Calculated properties

With r2SCAN, we obtain for Zn2ScGe [P4/mmm] a N_3d(E_F) of Sc in states/(eV·Sc atom) of 0.56, a N_3d(E_F) of Zn in states/(eV·Zn atom) of 0.007, a N_4s(E_F) of Ge in states/(eV·Ge atom) of 0.014 and a N_4p(E_F) of Ge in states/(eV·Ge atom) of 0.14.